We ran rev-vdW-DF2//r2SCAN+rVV10 on the etch step (*O)2SiF2 + HF(g) → (*O)SiF3 + *OH (HF breaking the Si-O back bond, with a neighbouring group of the surface as the proton's relay; once the site has reacted with 1 HF) on amorphous SiO2 surface with 4.1 OH nm⁻² (Si site with initial d(Si–F) = 1.57, 1.58 Å and d(Si–O) = 1.59, 1.61 Å, 1.45 nm² supercell) (remark: r2SCAN+rVV10 missed its lab check on barriers; a lower path may exist; one patch of a glass that a learned potential made; one site of one small amorphous model; the surface is metastable, as it has a lower form) and found that its Ea from the adsorbed state is 1.95 eV, its ETS − E_separated reactants is 1.34 eV and its activation barrier in the reverse direction is 1.70 eV.
We ran RPBE//r2SCAN+rVV10 on the reaction PH2C(CH3)3(g) → PHC(CH3)3* + H* (dissociative adsorption) at two neighbouring rebonded atoms at a step's foot (bare Si and bare Si) on otherwise H-covered Si(001)-2×1 with rebonded SB steps (4.73 nm² cell) (remark: r2SCAN+rVV10 missed its lab check on barriers) and found that its Ea from the adsorbed state is 0.20 eV, its ETS − E(separated reactants) is -0.55 eV and its ΔE‡_rev is 1.31 eV.
When Ag on the In site (Ag_In) in ordered In0.125Al0.875N (Cm) (alloy with ordered site occupancies) is calculated with DFT (r2SCAN), the net atomic charge of Ag from Bader analysis, defect charge state +1 is 0.73 e, the net atomic charge of Ag from Bader analysis, defect charge state 0 is 0.64 e and the net atomic charge of Ag from Bader analysis, defect charge state -2 is 0.30 e.
We ran r2SCAN with HSE06 band edges on Gd on the C site (Gd_C) in 4H-silicon carbide (P63mc) (2a site, CN = 4 (Si), d_avg = 1.89 Å) (remark: a charge may not be stable; such peaks were too low in GaN; this method missed its lab check on levels) and found that its free-to-bound emission peak (radiative hole capture, initial q = -1) is 2.39 eV.
When the germanium–hafnium neutral-atom pair in isolation (collision treated classically, repulsive wall only, lowest state found, as a function of relative translational energy) is calculated with scalar-relativistic LDA (remark: not checked against measurements), the transport cross section at 100 eV is 4.50 Å², the transport cross section at 300 eV is 2.89 Å², the transport cross section at 1000 eV is 1.64 Å² and the transport cross section at 3000 eV is 0.926 Å².
We ran rev-vdW-DF2//r2SCAN+rVV10 on the reaction O-H* + HfCl4 → O-HfCl3* + HCl on hydroxylated m-ZrO2(-111) with 4.5 × 10¹⁴ bridging OH/cm² (supercell area of 1.33 nm²) (remark: r2SCAN+rVV10 missed its lab check on barriers; a higher saddle may lie on the way; an unconfirmed saddle; includes a rearrangement of the surface; the saddle covers only part of the step; the saddle may be that of another motion) and found that its activation barrier relative to the adsorbed state is 0.98 eV.
We ran transition-state theory on r2SCAN+rVV10 on the reaction MoF6 → MoF5* + F* at a full inhibitor layer of acetylacetone (enol) (bound by Hacac → C5H7O2* + ½ H2; 2.7 per nm²) on pristine W(110) (1.48 nm² supercell, gas pressure 10 Pa) (remark: not checked against measurements; each molecule is taken to wait as the bound ion; from a constrained structure, not a true saddle; the adsorbed precursor is ionized, so this holds only at about one per cell; the inhibitors move aside, over an unknown barrier; the rate leaves out the wait in a deeper state, so may be far too fast; the top may be a constrained point on the way into the layer; with estimated vibrations) and found that its Arrhenius activation energy referenced to the adsorbed state at 400 °C is 0.84 eV, its log10(ν / s⁻¹) of the reaction out of the adsorbed state at 400 °C is 12.2, its common logarithm of the forward reaction rate coefficient (per second, from the adsorbed state) at 400 °C is 5.9 and its log10 of the site-normalised forward rate (s⁻¹) at 400 °C, reverse step neglected is 3.9.
When the aqueous conversion of [Zn(C2HO4)(H2O)4]⁺ (octahedral, singlet, ligand bound by 2 carboxyl O, protonated at carboxyl O) to [Zn(C2HO4)(H2O)3]⁺ (trigonal bipyramidal, singlet, ligand bound by 2 carboxyl O, protonated at carboxyl O) (balanced by liquid water; ligand, in any protonation state: oxalate) is calculated with ωB97M-V/SMD//B3LYP-D4 with no outer waters (remark: not checked against measurements), the standard Gibbs energy difference (products − reactants) at 25 °C is 11.5 kJ mol⁻¹.
We ran r2SCAN+rVV10 + harmonic transition-state theory on rescaled rev-vdW-DF2 geometries and vibrations on C out-diffusion at Si-terminated NiSi2(111) (from the preferred subsurface site in the top 2.58 Å to the preferred adsorption site, at 2.0 C atoms per nm²) (remark: not checked against measurements) and found that its log₁₀(k/s⁻¹) at 200 °C is 8.7, its log₁₀(k/s⁻¹) at 300 °C is 9.5 and its log₁₀(k/s⁻¹) at 400 °C is 10.0.
We ran HISS on a three-coordinated Si dangling-bond site (neighbours: two Si, one O) near the interface of Al-doped HfO2/SiO2 on a Si(001) substrate (0.5 Å into the silicon from its lower (001) interface with SiO2 (interface 4)) (remark: one site in one model; the same calculation in HSE06 failed its lab check) and found that its (+1/0) charge transition level above the Si VBM is 0.39 eV.
We ran DFT (r2SCAN) on interstitial Ti in TiSi2 (Cmcm) (having pushed one Si off its site) (remark: another form may be the real one) and found that its defect relaxation volume (216-site supercell) is 25.8 Å³ and its separation between the defect atom and its nearest Si neighbour is 2.43 Å.
When MoOF4 adsorbed on a full inhibitor layer of (dimethylamino)trimethylsilane (bound by SiMe3(NMe2) + H* → SiC3H9* + C2H7N; 2.7 per nm²) on a-Al2O3 with a surface OH coverage of 7.2 per nm² (1.11 nm² supercell, gas pressure 10 Pa) is calculated with transition-state theory on rev-vdW-DF2//r2SCAN+rVV10 (remark: not checked against measurements; one patch of a glass that a learned potential made; the slab has a lower form; with estimated vibrations), the log10 θeq of the intact molecule at 400 °C, neglecting reactions is -10.0.
When an O atom (bonded to 1 Ga and 2 Zn; 2.78 Å from the defect) at an O vacancy holding two H (charge +2; as one H on metal and a hydroxyl; the missing O was bonded to 2 In and 2 Zn; nearest metals Zn at 1.8 Å, In at 2.1 Å, In at 2.4 Å, Zn at 3.0 Å and Ga at 3.4 Å) in amorphous multicomponent oxide with In, Ga and Zn cations in a mole ratio of 1:1:2 is calculated with DFT (r2SCAN) (remark: such values missed their lab check; a learned potential made the glass), the C_Q(¹⁷O) is 4.95 MHz and the EFG tensor asymmetry is 0.47.
We ran ωB97M-V/C-PCM//B3LYP-D4 with no outer waters on the solution equilibrium [Fe(H2O)6]^3+ + C6H5O3^- <=> [Fe(C6H5O3)(H2O)4]^2+ + 2 H2O with water as the solvent (ligand, in any protonation state: maltolate) (remark: the same calculation in ωB97M-V/SMD missed its lab check) and found that its log K for binding at 25 °C is 40.4.
We ran ωB97M-V//ωB97X-D3(BJ) on the gas-phase dissociative ionization e⁻ + SeOBr → SeO⁺ + Br + 2 e⁻ (remark: not checked against measurements) and found that its Eth (thermochemical, 0 K) is 11.69 eV.
When Co on the Ga site (Co_Ga) in monoclinic gallia (Ga(oct) site, charge state 0, directional average) is calculated with PBEsol (partly with r2SCAN force constants) + T-matrix and Boltzmann transport (remark: the same calculation in r2SCAN missed its lab check), the lattice contribution to the thermal conductivity at room temperature with 1 × 10¹⁷ defects per cm³ is 17.0 W/(m·K), the lattice thermal conductivity at room temperature for a defect concentration of 1 × 10¹⁸ cm⁻³ is 17.0 W/(m·K), the lattice thermal conductivity κl (300 K, 1e19 defects/cm³) is 16.9 W/(m·K), the κ_latt(300 K) at a defect concentration of 1×10²⁰ cm⁻³ is 16.2 W/(m·K) and the κL at room temperature with 1 × 10²¹ defects/cm³ is 12.8 W/(m·K).
When the gas-phase reaction MoCl5 + Si(OH)(OSiH3)3 → Mo(OH)Cl4 + SiCl(OSiH3)3 (second reactant: a molecular model of a lone silanol; surface modeled: silica) is calculated with transition-state theory with Eckart tunneling on ωB97M-V//ωB97X-D3(BJ) (remark: not checked against measurements), the common logarithm of the high-pressure limiting rate coefficient in cm³ molecule⁻¹ s⁻¹ at 100 °C is -23.5, the common logarithm of the high-pressure limiting rate coefficient in cm³ molecule⁻¹ s⁻¹ at 200 °C is -22.3, the common logarithm of the high-pressure limiting rate coefficient in cm³ molecule⁻¹ s⁻¹ at 300 °C is -21.5 and the common logarithm of the high-pressure limiting rate coefficient in cm³ molecule⁻¹ s⁻¹ at 400 °C is -20.9.
We ran rev-vdW-DF2 on an ordered monolayer of the amine C10H6F17N (R-NH2 → RNH2*, R = 1H,1H,2H,2H-perfluorodecyl) on clean molybdenum (110) surface (grafting density 3.58 molecules/nm², 1 per simulation cell) and found that its no. of gauche bonds in tails is 0 per cell, its mean molecule–substrate bond count is 1 per molecule and its molecule–substrate bond length d(N–Mo) is 2.32 Å.
When polar orthorhombic (Pca21) Hf0.5Zr0.5O2 ((001) film, equibiaxial strain 0%, one SQS realization, cell contents Hf16Zr16O64) is calculated with r2SCAN+rVV10, the average QTAIM atomic charge of Hf is 2.73 e, the average QTAIM atomic charge of Zr is 2.69 e and the average QTAIM atomic charge of O is -1.36 e.
When Y-substituted wurtzite GaN (16.7% cation-site substitution) (ε = +2% (biaxial), (0001) film, Ga40Y8N48 SQS supercell, collective wurtzite-to-wurtzite inversion via the layered-hexagonal geometry) is calculated with DFT-LDA, the half the switched polarization along c is 113.2 μC/cm2.
When Si-vacancy-assisted migration of Si-site Ge in fluorite-type cobalt disilicide (path: the lowest for long-range travel) is calculated with RPBE (remark: not checked against measurements), the Em is 1.61 eV.
When a SrRuO3/t-PbTiO3 (P4mm)/SrRuO3 (001) junction with SrO-terminated electrodes at zero bias (short circuit) (tFE = 17 cation layers, TiO2-terminated, film strain εxx = εyy = -1%, cubic perovskite SrRuO3 strained to the FE lattice, sharp interfaces, single domain, layer index starting at the interface at the tail of P) is calculated with r2SCAN+rVV10 (remark: not checked against measurements), the out-of-plane polar off-centering of cations relative to anions in cation plane 1 is 0.23 Å, the out-of-plane polar off-centering of cations relative to anions in cation plane 2 is 0.23 Å, the out-of-plane polar off-centering of cations relative to anions in cation plane 3 is 0.21 Å, the out-of-plane polar off-centering of cations relative to anions in cation plane 4 is 0.23 Å, the out-of-plane polar off-centering of cations relative to anions in cation plane 5 is 0.21 Å and the out-of-plane polar off-centering of cations relative to anions in cation plane 6 is 0.23 Å.
We ran DFT (PBEsol) on the anatase phase of TiO2 ((100) film at -1% biaxial strain, space group Imma, the ideal anatase cell's axes) (remark: the same calculation in PBEsol on the r2SCAN+rVV10 structure missed its lab check) and found that its ε∞,aa is 6.75, its high-frequency dielectric constant along b is 6.97 and its electronic (ion-clamped) permittivity along c is 6.25.
We ran r2SCAN+rVV10 on polar orthorhombic (Pca21) HfO2 with Ca on 3.12% of the cation sites and compensating vacancies on 1.56% of the O sites (clamped to the polar phase's (001) plane at +1% biaxial strain, in its own lowest orientation, one quasi-random Hf31CaO63 cell) (remark: not checked against measurements) and found that its shortest pseudocubic lattice parameter is 5.000 Å, its intermediate axis length of the pseudocubic unit cell is 5.071 Å and its largest pseudocubic lattice parameter is 5.288 Å.
When the reaction Rh(C2H4)2(Cp)* + H* → Rh(C2H4)2* + CpH* on Rh(111) precovered with 5.1 H per nm² (A = 1.57 nm²) is calculated with r2SCAN+rVV10//rev-vdW-DF2 (remark: the same calculation in rev-vdW-DF2 missed its lab check on clean surfaces' barriers; the barrier may be too low, as DFT didn't follow the whole path; DFT didn't follow the whole path; the slab's lower magnetic state isn't used), the barrier height from the separately adsorbed reactants is 1.16 eV.
When an O atom (bonded to 2 In, 1 Ga and 1 Zn at 1.98 to 2.18 Å) in amorphous multicomponent oxide with In, Ga and Zn cations in a mole ratio of 5:1:3 (quenched sample no. 3, free of defects) is calculated with DFT (r2SCAN) (remark: such values missed their lab check; a learned potential made the glass), the C_Q(¹⁷O) is 1.69 MHz and the EFG tensor asymmetry is 0.68.
We ran DD-r2SCAN on Sc on the B site (Sc_B) in c-boron nitride (minimum-energy configuration at every charge state) (remark: not checked against measurements) and found that its Ω_rel at q = 0 is 13.5 Å³, its strain derivative of the formation energy in charge state 0 under tensile biaxial strain in the (001) plane is -543 meV/% and its dE_f/dε (uniaxial stress ∥ [110], tensile ε > 0, q = 0) is -274 meV/%.
When the gas-phase EI fragmentation Hf(CF3)Cl3 + e⁻ → [Hf(CF3)Cl2]⁺ (rearrangement ion) + Cl + 2e⁻ is calculated with B2GP-PLYP-D3(BJ)//ωB97X-D3(BJ) (remark: not checked against measurements), the Eth (thermochemical, 0 K) is 11.00 eV.
When the reaction CH2CH* → C2H2* + H* on Ru(0001) is calculated with RPBE//rev-vdW-DF2, the activation barrier relative to the adsorbed reactant is 0.43 eV.
We ran HSE06 on r2SCAN geometries on heavily doped Si (Fd-3m) with Bi substituting for 1.85% of the host atoms (9.2×10²⁰ cm⁻³) (non-SOC calculation, ordered array of neutral impurities, host at its undoped r2SCAN lattice constants) (remark: not checked against measurements) and found that its penetration of the Fermi level into the conduction band is 0.270 eV.
When HfCl4 adsorbed on a full inhibitor layer of benzoic acid (bound by PhCOOH + NH2* → C7H5O2* + NH3; 4.3 per nm²) on non-crystalline Si3N4 with 4.3 surface NH2 and 4.3 surface NH per square nanometer (supercell area of 1.16 nm²) is calculated with r2SCAN+rVV10 (remark: not checked against measurements; one patch of a glass that a learned potential made; the slab has a lower form), the molecular E_ads, negative for exothermic adsorption is -0.41 eV.
When an In atom (neighbours O at 2.08, 2.13, 2.16 and 2.20 Å; H at 1.85 Å; nearest metal Zn at 2.81 Å; 1.85 Å from the defect) at interstitial H (charge -1; as H on metal; nearest metals In at 1.9 Å, Zn at 1.9 Å, Zn at 3.0 Å, In at 3.1 Å and In at 3.3 Å) in amorphous multicomponent oxide with In, Ga and Zn cations in a mole ratio of 5:1:6 is calculated with HSE06 on r2SCAN geometries (remark: such values missed their lab check, which had only other elements; a learned potential made the glass; usually not the lowest form at this charge), the C_Q(¹¹⁵In) is -190 MHz and the EFG tensor asymmetry is 0.44.